DFT results

r2SCAN gives Ba2Ir2In3Sn in #8 a heat of formation of -0.5 eV/atom.

r2SCAN gives La3N2Cl in #194 a heat of formation of -1.8 eV/atom.

r2SCAN predicts that Ca2AlGeAs in #11 has a heat of formation of -0.9 eV/atom.

r²SCAN+U predicts that PbCoRuO6 in P312 has a heat of formation of -1.1 eV/atom.

r²SCAN+rVV10 predicts that C4H8Li2N8O10 in #2 has a heat of formation of -0.5 eV/atom.

r2SCAN predicts that Rb2Mg(SeO4)2·6H2O in P21/c has a heat of formation of -1.3 eV/atom.

r²SCAN+U gives CsCrUO6 in #14 a heat of formation of -2.6 eV/atom.

r2SCAN gives Y4RhAl in F-43m a heat of formation of -0.5 eV/atom.